Computed values

* argutite (germanium(IV) oxide), Co substituting for Ge, charge -2, spin 3/2, about D2h symmetry, nucleus: Co with 6 O at 2.01 Å, part of the defect and with the most spin: PBEsol on HSE06 geometries (remark: transition-metal guests' couplings missed their lab check; the orbital term is left out, and may be large) isotropic ⁵⁹Co hyperfine coupling a -141 MHz, axial ⁵⁹Co hyperfine coupling b (A∥ = a + 2b) -37.2 MHz